Calculated properties

aluminum arsenate (01-12) [P3121] with a LuPd(110) [Pm-3m] overlayer | r²SCAN+rVV10 (remark: this method failed a lab check: work of separation) | work of separation W_sep 2.59 J/m^2
Fd-3m Si(110) on P2/c Lu2WO6(001) | r²SCAN+rVV10 | work of separation W_sep 2.03 J/m^2 | shortest interatomic distance across the interface 1.67 Å | interface dipole potential 1.44 eV